Simulation summary

RPBE//rev-vdW-DF2 gives the reaction Mo(acac)3(g) + 9/2 O2(g) → Mo(s) + 15 CO(g) + 21/2 H2(g) (acac: acetylacetonate) (remark: this method missed its lab check, putting depositions too far uphill) an electronic reaction energy of 1.21 eV, a reaction free energy with each gas at 1 bar (200 °C) of -15.38 eV, a reaction free energy with each gas at 1 bar (300 °C) of -18.24 eV and a reaction free energy with each gas at 1 bar (400 °C) of -21.10 eV.
optB88-vdW//rev-vdW-DF2 gives the reaction TaBr5(g) + 13/4 SiHCl3(g) + 13/4 H2(g) → TaSi2(s) + 5/4 SiBr4(g) + 39/4 HCl(g) (remark: this method missed its lab check, putting depositions too far uphill) an electronic reaction energy of 7.15 eV, a reaction free energy with each gas at 1 bar (200 °C) of 4.89 eV, a reaction free energy with each gas at 1 bar (300 °C) of 4.43 eV and a reaction free energy with each gas at 1 bar (400 °C) of 3.97 eV.
r²SCAN+rVV10//rev-vdW-DF2 predicts that the reaction IrCp(CO)2(g) + 11/8 O2(g) → Ir(s) + 3/4 CpH(g) + 5/4 CO2(g) + 2 CO(g) + 1/4 H2O(g) (remark: this method missed its lab check, putting depositions too far uphill) has an electronic reaction energy of -4.33 eV, a reaction free energy with each gas at 1 bar (200 °C) of -5.66 eV, a reaction free energy with each gas at 1 bar (300 °C) of -5.92 eV and a reaction free energy with each gas at 1 bar (400 °C) of -6.17 eV.
r²SCAN+rVV10//rev-vdW-DF2 gives the reaction Ru(cymene)(chd)(g) + 21 H2(g) → Ru(s) + 16 CH4(g) (chd: 1,3-cyclohexadiene, cymene: p-cymene) (remark: this method missed its lab check, putting depositions too far uphill) an electronic reaction energy of -17.87 eV, a reaction free energy with each gas at 1 bar (200 °C) of -12.59 eV, a reaction free energy with each gas at 1 bar (300 °C) of -12.11 eV and a reaction free energy with each gas at 1 bar (400 °C) of -11.56 eV.
RPBE//rev-vdW-DF2 gives the reaction Rh(C2H4)2Cp(g) + 25/2 N2O(g) → Rh(s) + 2 C2H4(g) + 5 CO2(g) + 25/2 N2(g) + 5/2 H2O(g) (remark: this method missed its lab check, putting depositions too far uphill) an electronic reaction energy of -30.85 eV, a reaction free energy with each gas at 1 bar (200 °C) of -37.58 eV, a reaction free energy with each gas at 1 bar (300 °C) of -38.85 eV and a reaction free energy with each gas at 1 bar (400 °C) of -40.14 eV.
optB88-vdW//rev-vdW-DF2 predicts that the reaction Rh(C2H4)2(acac)(g) → Rh(s) + 17/4 C(s) + CO2(g) + 15/4 CH4(g) (acac: acetylacetonate) (remark: this method missed its lab check, putting depositions too far uphill) has an electronic reaction energy of -3.87 eV, a reaction free energy with each gas at 1 bar (200 °C) of -6.32 eV, a reaction free energy with each gas at 1 bar (300 °C) of -6.78 eV and a reaction free energy with each gas at 1 bar (400 °C) of -7.22 eV.
RPBE//rev-vdW-DF2 predicts that the reaction of MoO₂Cl₂(g) with 3 SiH₄(g) to give MoSi₂(s), SiCl₂(g), 4 H₂(g) and 2 H₂O(g) (remark: this method missed its lab check, putting depositions too far uphill) has an electronic reaction energy of -0.74 eV, a reaction free energy with each gas at 1 bar (200 °C) of -2.19 eV, a reaction free energy with each gas at 1 bar (300 °C) of -2.52 eV and a reaction free energy with each gas at 1 bar (400 °C) of -2.86 eV.
rev-vdW-DF2 predicts that the reaction 1/2 Co2(CO)8(g) + Si2H6(g) → CoSi2(s) + 4 CO(g) + 3 H2(g) (remark: this method missed its lab check, putting depositions too far uphill) has an electronic reaction energy of 1.32 eV, a reaction free energy with each gas at 1 bar (200 °C) of -2.31 eV, a reaction free energy with each gas at 1 bar (300 °C) of -3.00 eV and a reaction free energy with each gas at 1 bar (400 °C) of -3.68 eV.
RPBE//rev-vdW-DF2 gives the reaction 1/4 TiSi2(s) + Ti(CH3)Cl3(g) → 1/2 SiC(s) + 1/2 TiC(s) + 3/4 TiCl4(g) + 3/2 H2(g) (remark: this method missed its lab check, putting depositions too far uphill) an electronic reaction energy of 0.02 eV, a reaction free energy with each gas at 1 bar (200 °C) of -0.71 eV, a reaction free energy with each gas at 1 bar (300 °C) of -0.81 eV and a reaction free energy with each gas at 1 bar (400 °C) of -0.91 eV.
rev-vdW-DF2 gives the reaction RhF6(g) + 7 AlI3(g) → RhAl(s) + 6 AlFI2(g) + 9/2 I2(g) (remark: this method missed its lab check, putting depositions too far uphill) an electronic reaction energy of -8.57 eV, a reaction free energy with each gas at 1 bar (200 °C) of -10.37 eV, a reaction free energy with each gas at 1 bar (300 °C) of -10.73 eV and a reaction free energy with each gas at 1 bar (400 °C) of -11.08 eV.
optB88-vdW//rev-vdW-DF2 gives the reaction Ti(N(CH3)2)4(g) + 2 SiH2Cl2(g) → TiSi2(s) + 4 CH3NCH2(g) + 2 H2(g) + 4 HCl(g) (remark: this method missed its lab check, putting depositions too far uphill) an electronic reaction energy of 8.33 eV, a reaction free energy with each gas at 1 bar (200 °C) of 3.12 eV, a reaction free energy with each gas at 1 bar (300 °C) of 2.19 eV and a reaction free energy with each gas at 1 bar (400 °C) of 1.25 eV.
RPBE//rev-vdW-DF2 predicts that the reaction 1/2 [NiCl2]2(g) + 2 SiH2I2(g) → NiSi(s) + SiCl2(g) + 2 H2(g) + 2 I2(g) (remark: this method missed its lab check, putting depositions too far uphill) has an electronic reaction energy of 0.95 eV, a reaction free energy with each gas at 1 bar (200 °C) of -0.37 eV, a reaction free energy with each gas at 1 bar (300 °C) of -0.61 eV and a reaction free energy with each gas at 1 bar (400 °C) of -0.86 eV.
RPBE//rev-vdW-DF2 gives the reaction Ni(acac)2(g) + 3/2 [Al(N(CH3)2)3]2(g) → NiAl(s) + 2 Al(N(CH3)2)2(acac)(g) + 5 CH3NCH2(g) + 5/2 H2(g) (acac: acetylacetonate) (remark: this method missed its lab check, putting depositions too far uphill) an electronic reaction energy of 2.12 eV, a reaction free energy with each gas at 1 bar (200 °C) of -4.34 eV, a reaction free energy with each gas at 1 bar (300 °C) of -5.48 eV and a reaction free energy with each gas at 1 bar (400 °C) of -6.62 eV.
RPBE//rev-vdW-DF2 predicts that Ni(PF₃)₄(g) + 2/3 Si₃H₈(g) → NiSi₂(s) + 4 PF₃(g) + 8/3 H₂(g) (remark: this method missed its lab check, putting depositions too far uphill) has an electronic reaction energy of 0.36 eV, a reaction free energy with each gas at 1 bar (200 °C) of -3.12 eV, a reaction free energy with each gas at 1 bar (300 °C) of -3.76 eV and a reaction free energy with each gas at 1 bar (400 °C) of -4.40 eV.
rev-vdW-DF2 predicts that the reaction CoCp(CO)2(g) + 2 Al(C2H5)3(g) → CoAl(s) + Al(C2H5)2Cp(g) + 2 C2H4(g) + 2 C2H6(g) + 2 CO(g) (remark: this method missed its lab check, putting depositions too far uphill) has an electronic reaction energy of 0.49 eV, a reaction free energy with each gas at 1 bar (200 °C) of -2.09 eV, a reaction free energy with each gas at 1 bar (300 °C) of -2.59 eV and a reaction free energy with each gas at 1 bar (400 °C) of -3.08 eV.
optB88-vdW//rev-vdW-DF2 predicts that the reaction 7/2 RhSi(s) + [RhCl(PF3)2]2(g) → 7/3 Rh2P(s) + 5/6 RhP2(s) + 2 SiClF3(g) + 3/2 SiF4(g) (remark: this method missed its lab check, putting depositions too far uphill) has an electronic reaction energy of -10.84 eV, a reaction free energy with each gas at 1 bar (200 °C) of -12.60 eV, a reaction free energy with each gas at 1 bar (300 °C) of -12.94 eV and a reaction free energy with each gas at 1 bar (400 °C) of -13.26 eV.
r²SCAN+rVV10//rev-vdW-DF2 gives the reaction Ir(acac)(CO)2(g) + 2 AlCl3(g) + 2 H2(g) → IrAl(s) + Al(acac)Cl2(g) + 2 CO(g) + 4 HCl(g) (acac: acetylacetonate) (remark: this method missed its lab check, putting depositions too far uphill) an electronic reaction energy of 0.91 eV, a reaction free energy with each gas at 1 bar (200 °C) of -0.45 eV, a reaction free energy with each gas at 1 bar (300 °C) of -0.72 eV and a reaction free energy with each gas at 1 bar (400 °C) of -0.99 eV.
rev-vdW-DF2 gives the reaction Cu(P(CH3)3)(acac)(g) + 3 AlH3(N(CH3)3)(g) → CuAl2(s) + AlH2(acac)(g) + 3 N(CH3)3(g) + P(CH3)3(g) + 7/2 H2(g) (acac: acetylacetonate) (remark: this method missed its lab check, putting depositions too far uphill) an electronic reaction energy of -1.87 eV, a reaction free energy with each gas at 1 bar (200 °C) of -4.70 eV, a reaction free energy with each gas at 1 bar (300 °C) of -5.24 eV and a reaction free energy with each gas at 1 bar (400 °C) of -5.78 eV.
r²SCAN+rVV10//rev-vdW-DF2 gives the reaction 2 Ni(Me-amd)2(g) + SiH3CH3(g) → Ni2Si(s) + 2 HMe-amd(g) + 2 CH3NCCH2(g) + 2 CH2NH(g) + 3/2 H2(g) + CH3(g) (HMe-amd: N,N'-dimethylacetamidine, Me-amd: N,N'-dimethylacetamidinate) (remark: this method missed its lab check, putting depositions too far uphill) an electronic reaction energy of 3.96 eV, a reaction free energy with each gas at 1 bar (200 °C) of -0.51 eV, a reaction free energy with each gas at 1 bar (300 °C) of -1.34 eV and a reaction free energy with each gas at 1 bar (400 °C) of -2.18 eV.
rev-vdW-DF2 gives the reaction 3/2 [RhCl3]2(g) + 7 SiH4(g) → Rh3Si4(s) + 3 SiHCl3(g) + 25/2 H2(g) (remark: this method missed its lab check, putting depositions too far uphill) an electronic reaction energy of -18.00 eV, a reaction free energy with each gas at 1 bar (200 °C) of -21.43 eV, a reaction free energy with each gas at 1 bar (300 °C) of -22.07 eV and a reaction free energy with each gas at 1 bar (400 °C) of -22.73 eV.